DFT results

Formula, Space group, Theory, Remark, Mixing enthalpy with respect to R-3m YAuO2 and R-3m YAuS2 [meV/atom]
Y2Au2SO3, Pm, DFT-r2SCAN, doubtful: the cell and its end members may not have kept one structure, 92.33